First-principles data

compound & symmetry & functional & result \\
\hline
GaZnIrCa & Cmc2_1 & r2SCAN meta-GGA & mean Bader charge (Ca) 1.39 e; mean Bader charge (Ir) -1.54 e; mean Bader charge (Zn) 0.05 e; mean Bader charge (Ga) 0.10 e \\
V2ZrCaO7 & C2 & r2SCAN+U & mean Bader basin volume (Ca) 12.0 Å³; mean Bader basin volume (Zr) 10.6 Å³; mean Bader basin volume (V) 8.0 Å³; mean Bader basin volume (O) 16.1 Å³ \\
C8H12Cl6N4O2Re & P21/c & r2SCAN+rVV10 & magnetisation 0.086 T \\
ZrScSb2 & I4_1/amd & r2SCAN+rVV10 & absorption of a small sphere in water (400 to 700 nm) 12 μm²/μm³; absorption of a small sphere in water (700 to 1350 nm) 8.2 μm²/μm³ \\
W2Y4Si3C3 & C2/c & r2SCAN meta-GGA & states at the Fermi level per eV per atom of its element (Y 4d) 0.43; states at the Fermi level per eV per atom of its element (W 5d) 0.66; states at the Fermi level per eV per atom of its element (Si 3p) 0.23; states at the Fermi level per eV per atom of its element (C 2p) 0.11 \\
In2Zn3Pt2 & P6_3/mmc & r2SCAN meta-GGA & energy of formation -0.49 eV per atom \\
BiSnAs2 & R-3m & r2SCAN+rVV10 & states at the Fermi level per eV per atom of its element (Sn 5s) 0.21; states at the Fermi level per eV per atom of its element (Sn 5p) 0.17; states at the Fermi level per eV per atom of its element (Bi 6s) 0.051; states at the Fermi level per eV per atom of its element (Bi 6p) 0.32; states at the Fermi level per eV per atom of its element (As 4s) 0.027; states at the Fermi level per eV per atom of its element (As 4p) 0.42 \\
FrCmTe2 & R-3m & r2SCAN+rVV10 & hole mass (in the ab plane) 0.48 m_e; hole mass (along c) 4.7 m_e \\